DFT results

MgAuCu2 in I4/mmm, no. 139, Pd on the Au site (Pd_Au), dopant: Pd, 20% | WC | N(E) within ~0.4 eV of E$_F$: 0.305 states/eV per atom
Cd$_5$ZnSTe$_5$ in Pmm2, neutral Cd$_\text{i}$, 24-atom cell, from the pure elements | r²SCAN (remark: doubtful) | defect formation energy: 1.98 eV
KZrTe2 in R3m, (11-20) surface, 6.1 Å film | optB88-vdW | N(E) within ~0.2 eV of E$_F$: 0.393 states/eV per atom
Tl2PtCl5Br in I4mm, (100) surface, 6.9 Å film | r2SCAN+rVV10 | theoretical electronic band gap: 1.83 eV
Ta$_2$Ti$_3$NbW$_8$Cr$_2$ in Pm | PET-OMat-S (machine-learned potential) | bulk elastic modulus: 219 GPa
MgZn$_4$S$_3$Te$_2$ in R3m | HSE | theoretical electronic band gap: 1.27 eV
Ir-Ni-Cu-Al compound Ir$_2$Ni$_3$Cu$_3$Al$_8$ in P4mm, Zn$_\text{Cu}$ (next to 8 Al, 1 Cu and 5 Ir), 1 in 6 | r2SCAN+SOC (remark: doubtful: it includes the strain energy of another functional's geometry) | energy of substitution: 0.65 eV
Y2Au2In in P4/mbm, neutral Y vacancy, 30-atom cell | r²SCAN | N(E) within ~0.4 eV of E$_F$: 0.582 states/eV per atom
Ni6TiGe4 in P-6m2 | r²SCAN | atomic volume: 12.7 Å³/atom
BiSb$_2$GaTe$_6$ in P1 | rVV10 | heat of formation: -0.15 eV atom⁻¹
CaAg2Ga in R-3m, (11-20) surface, 11.3 Å film | GGA-PBEsol | E$_{surf}$: 1.00 J/m^2
HfGeO$_4$(100) surface in P$\bar{4}$2$_1$m, 11.6 Å film | HISS | theoretical electronic band gap: 5.84 eV